O-site N in amorphous Ga-Zn mixed oxide ([Ga]:[Zn] = 2:1) by hybrid DFT (HSE06) (remark: a learned potential made the glass; not checked against measurements, and a related check on crystals missed) → standard deviation of the ε(+1/-1) transition level across defect sites 0.22 eV, SD over sites of the (+1/-1) CTL above the VBM 0.29 eV
interstitial H in amorphous InGaZnO4 (cooling rate of 3 × 10¹² K/s), 168-atom sample no. 1, Fermi level at the conduction band minimum, against ½H2 by HISS (remark: a learned potential made the glass; not checked against measurements) → formation energy at the energetically preferred site for net charge -1, taking only the hydride form for the -1 state 0.38 eV
a shorted capacitor of polar (Pca21) Hf0.5Zr0.5O2 (001) between Mo(110) electrodes, 8 cation planes thick, ordered alloy, bcc Mo strained to fit the film, abrupt single-domain model, polarization counted from cubic fluorite, with Mo in place of all the outermost cations and 1 O added for each outermost cation at its top interface, polarized away from the top interface by RPBE on r2SCAN+rVV10 geometries (remark: the same calculation in HSE06 missed its lab check; sensitive to spin; the film became distorted at an interface) → Φ_n (P pointing away from the interface) 2.44 eV, electron Schottky barrier height with polarization pointing toward the interface 1.25 eV, depth of the valence-band maximum below the electrode Fermi level (P away from the interface) 1.73 eV, Φ_p (P pointing toward the interface) 2.92 eV
gaseous MoO2(NEtMe), name: (ethylmethylamido)dioxomolybdenum by G0W0@ωB97X-D3(BJ)//ωB97X-D3(BJ) (remark: not checked against measurements) → ionization energy of occupied level 13, counted from the highest, degenerate levels grouped 14.4 eV, ionization energy of occupied level 14, counted from the highest, degenerate levels grouped 15.3 eV, ionization energy of occupied level 15, counted from the highest, degenerate levels grouped 16.2 eV, ionization energy of occupied level 16, counted from the highest, degenerate levels grouped 16.6 eV, ionization energy of occupied level 17, counted from the highest, degenerate levels grouped 16.8 eV, ionization energy of occupied level 18, counted from the highest, degenerate levels grouped 20.3 eV
uncovered (111) face of iridium, O atom (bonded to C; O-C 1.14 Å; one of 2 alike) of intact adsorbed dicobalt hexacarbonyl tert-butylacetylene, coverage 0.63 per nm² by PBEsol ΔSCF on r2SCAN+rVV10 geometries (remark: its lab check passed, but had no case like this; partly dissociated, with a bond stretched by over 18%; at best metastable, as a reacted form is lower; a charge-transfer final state, so the main line may lie higher) → O 1s core-level binding energy (CLBE, Fermi-level reference, aligned to one measured peak) 532.33 eV
SiCl4* on Co/Si-terminated CoSi(100) with 1.9 EtCp/nm², 1.56 nm² cell by RPBE//rev-vdW-DF2 (remark: the same calculation in rev-vdW-DF2 missed its lab check on clean surfaces; the clean surface's cell may differ in width) → change in adsorption energy relative to the clean surface (positive = weaker binding) 0.29 eV
Zn2SnO4 (P4122) with 12.5% of the Zn sites occupied by Zr (3.1×10²¹ cm⁻³), periodic array of neutral dopants, site beside 4 O, at the undoped r2SCAN lattice, site symmetry 1, no spin-orbit coupling by HSE06 on r2SCAN geometries (remark: not checked against measurements; the host is distorted throughout the cell; another form is close in energy, and other methods may prefer it) → dopant-induced VB edge shift (host-core reference) -0.057 eV, unfolded weight at the valence band edge E_v 71 %, Zr-projected weight of the valence-band edge 0.1 %
In_Hf near the a-HfO2/a-In3GaZn2O8 interface, 2.1 Å into the amorphous HfO2 from interface 2, at a site bonded to 7 O by hybrid DFT (HSE06) (remark: one site in one model) → total spin magnetic moment (q = 0) 1 μ_B, shortest interatomic distance from the In atom to a bonded neighbour, O, charge state 0 2.117 Å, IAO-based partial atomic charge on In at total charge 0 1.18 e, largest Hirshfeld-projected spin on any one atom, an O atom, charge state 0 0.49 μ_B
indium gallium oxide (amorphous, 2 In per 1 Ga), O atom (bonded to 2 In and 1 Ga; 3.99 Å from the defect) (the lower in shift of 2 such) at an O vacancy holding one H (charge -1; as H on metal; the missing O was bonded to 4 In; nearest metals In at 2.0 Å, In at 2.2 Å, In at 2.4 Å, In at 2.6 Å and Ga at 3.4 Å) by DFT (r2SCAN) (remark: not checked against measurements; a learned potential made the glass; it may ionize in a larger cell; metals trap two of the electrons, and in HSE06 such forms are almost never as stable as charge +1; includes a lasting rearrangement of the glass; without the cell's charged background, about 0.2 eV higher per unit of positive charge; with the core hole its sign may differ) → O 1s XPS binding energy shift (initial-state approximation) referenced to the mean of all O sites in the defect-free film -0.54 eV, change in the atom's initial-state O 1s binding energy on introducing the defect 0.11 eV
aqueous Al–As oxidation reaction between H2O2 and the Al(OH)2(H2O)–AsH2 molecular cluster model of AlAs, 3 further explicit waters, etchant at 1 mol/L, multistep oxidation by ωB97M-V/C-PCM//B3LYP-D4 (remark: this method missed its lab check; includes the metal's uptake of water; the metal may hold too few waters) → relative Gibbs energy of the pre-reactive complex (25 °C, separated reactants as zero) -17.0 kJ/mol, free energy of the Al–O bond-forming transition state TS1 relative to the isolated reactants at 25 °C 5.6 kJ/mol, free energy of intermediate 1 (bond not yet cleaved, new ligand other than water bound to the metal) at 25 °C with respect to the separated reactants -3.1 kJ/mol, ΔG(separated reactants → TS2) at 25 °C with 2 H transfers in TS2 21.0 kJ/mol, ΔG(IM2) relative to isolated reactants (bond unbroken, new metal-bound group other than H₂O, T = 25 °C) -15.2 kJ/mol, Gibbs energy of the third transition state relative to the separated reactants (As-O forming, Al-As breaking, O-O breaking and H transfer, 25 °C) 44.9 kJ/mol
gallium zinc oxide (amorphous, 1 Ga per 5 Zn), Ga atom (bonded to 4 O; 3.61 Å from the defect) at an O vacancy (charge +2; the missing O was bonded to 4 Zn; nearest metals Zn at 1.6 Å, Zn at 1.9 Å, Zn at 2.2 Å, Zn at 2.5 Å and Zn at 3.1 Å) by HSE06 on r2SCAN geometries (remark: such values missed their lab check; a learned potential made the glass; includes a lasting rearrangement of the glass) → gallium-71 quadrupolar coupling C_Q 13.9 MHz
amorphous indium gallium zinc oxide with an atomic ratio of In:Ga:Zn = 1:4:1, 12 In atoms, defect-free, quenched sample 3 by DFT (r2SCAN) (remark: not checked against measurements; a learned potential made the glass) → average initial-state chemical shift in In 1s binding energy for the 8 sites that are 5-fold coordinated by oxygen, referenced to the mean over all indium sites 0.02 eV, average initial-state chemical shift in In 1s binding energy for the 4 sites that are 6-fold coordinated by oxygen, referenced to the mean over all indium sites -0.04 eV
polar Pca2₁ HfO2 with cation-site fractions of 9.38% Ga and 9.38% V, stress-free, one quasi-random Hf26Ga3V3O64 cell, single domain, axis 1 the long one and 3 along the polarization as counted from fluorite by r2SCAN+rVV10 → clamped-ion elastic stiffness constant c33 457 GPa
NZr (Fm-3m), random substitution of zirconium by titanium, 12.0 per 100 lattice sites, or 24% of the Zr sites by DFT (PBEsol) → d_min(Ti–Ti) 3.02 Å, closest Ti···Zr contact 3.06 Å, closest Ti···N contact 2.10 Å, d_min(Zr–Zr) 3.09 Å, closest Zr···N contact 2.17 Å, d_min(N–N) 2.99 Å
N on O's site near the interface of amorphous HfO2 on amorphous InGaZn4O7, 0.7 Å into the amorphous HfO2 from interface 2, at a site bonded to 3 Hf by hybrid DFT (HSE06) (remark: one site in one model; shallow levels aren't counted; the defect moves or rebonds away from this site; includes a wider rearrangement of the stack; a more oxidized form may be more stable; its depth differs with its charge) → most stable defect charge state with the Fermi energy at the amorphous InGaZn4O7 valence-band edge 5 e, defect charge state with the Fermi level at the conduction band edge of amorphous InGaZn4O7 -1 e
beta-N4Si3, hydrogen–oxygen complex (H_i–O_N), on the N site with 3 Si neighbours at a mean 1.73 Å, net spin 0 μB at charge +2 and 1 μB at charge +1 by hybrid DFT (HSE06) (remark: one charge is never the lowest (negative U); the pair isn't bound at some charges; the carrier changes its orbital on the way; from an extrapolated curve; such barriers missed their lab check, and real ones can be far lower) → ΔE_b for electron capture, q = +2 (classical, from potential energy curves along the configuration coordinate) 0.01 eV, non-radiative electron-capture barrier by Marcus theory, starting from charge state +2 0.01 eV, Marcus barrier for hole capture in charge state +1 0.54 eV
NW (Pm-3m), In solute, rich limits set by the pure elements or spontaneous vacancies, ignoring other compounds by PBEsol on r2SCAN geometries (remark: not checked against measurements) → equilibrium activation energy for diffusion by the interstitial mechanism, relative to its most stable site (W-rich limit) 5.85 eV, equilibrium activation energy for diffusion by the interstitial mechanism, relative to its most stable site (N-rich limit) 6.94 eV
ZrHBr3/D0_23-ZrAl3(110) (Al-terminated) by optB88-vdW//rev-vdW-DF2 (remark: the same calculation in rev-vdW-DF2 missed its lab check) → E_f [reference phases: Zr(s), HBr(g), H2(g)] -6.82 eV
the (22-45) twin boundary in WC-type TaN by r2SCAN + Landauer transport (remark: this method missed its lab check on pure metals' clean boundaries; a lower structure may exist; sensitive to the cell, as the crystal has few channels) → ASR (area-specific resistance) 71.5 fΩ m², ⟨R⟩, average electron reflection probability 67.0 %, areal Landauer conductance 0.009378 ×10¹⁵ S/m²
indium gallium oxide (amorphous, 1 In per 2 Ga), Ga atom (bonded to 4 O at 1.77 to 1.91 Å), defect-free, quenched sample 5 by LAK on r2SCAN geometries (remark: such values missed their lab check; a learned potential made the glass) → gallium-71 quadrupolar coupling C_Q 24.5 MHz
AlRu (Pm-3m), calcium dopant on a ruthenium site by DFT (r2SCAN) → Ca Bader charge 1.13 e, atomic magnetic moment of calcium 0 μ_B, trace of the relaxation volume tensor 13.0 Å3, shortest Ca-Al interatomic distance 2.80 Å, shortest Ca-Ru interatomic distance 2.93 Å
zincblende AsGa (F-43m), iridium dopant on a gallium site, net spin 1 μB at charge +1 and 2 μB at charge 0 by hybrid DFT (HSE06) (remark: the spin is unsure; such energies were too low in their lab check) → vertical optical emission energy, conduction band to defect, charge +1 before capture 0.69 eV, vertical photoionisation energy for electron release from charge state 0 0.98 eV, classical (Franck-Condon) emission energy for radiative hole capture at charge 0 0.37 eV, E_abs for hole photoemission to the valence band from q = +1 (vertical) 0.66 eV
bare Co(0001), Ti atom (in Cl2Ti; bonded to 2 Cl, and to 4 Co of the surface) of the adsorbed product of the step TiCl3* → TiCl2* + Cl* (earlier: TiCl4 dissociates at its bond to Cl), coverage 1.19 per nm² by PBEsol ΔSCF on r2SCAN+rVV10 geometries (remark: not checked against measurements; the product may have lower forms; about the mean of a spin-split line; less sure for a transition metal in a compound) → Ti 2p3/2 BE shift from Ti with 4 bonded Cl neighbors in TiCl4 vapor (WF of the adsorbate-free surface added) -5.20 eV
bare WC(0001), ending in W, ordered monolayer of the carboxylic acid C5H10O2 (R-COOH → RCOO* + ½ H2, R = butyl) by optB88-vdW on rev-vdW-DF2 geometries (remark: not checked against measurements; a small difference, which magnifies errors; at one density or more, a carboxylate has bent over, and binds through its carbon too) → differential reaction energy per molecule from 3.90 to 4.55 molecules/nm² (negative = favorable) -2.3 eV, differential reaction energy per molecule from 4.55 to 5.47 molecules/nm² (negative = favorable) -3.4 eV